Calculated properties

At the mBEEF level, RbBa2TaO5 in Immm shows a theoretical direct gap E_g,dir of 3.955 eV.
According to DFT-LDA, Ca2OTe in I-42d has a ΔE_f of -2.38 eV per atom.
At the PET-OMAD-S (machine-learned potential) level, Pt3Cu5 in R-3m shows a ΔE_f of -0.14 eV per atom.
At the MACE-MPA-0 (machine-learned potential) level, Ti3CuAl2 in P4/mmm shows an average volume per atom of 15.6 Å³/atom.